First-principles data

crystal, symmetry, method, remark, surface energy [J/m2]
WMn₃O₆(112̄0), R3̄, DFT (r2SCAN), may be polar, 1.1
Sn₂NiY₃(201), Pnma, r²SCAN+rVV10, -, 1.3
In₂ZnGeN₄(101), I4̄2m, DFT (r2SCAN), -, 1.9
Ni₇Co₃(100), C2/m, DFT (r2SCAN), -, 2.5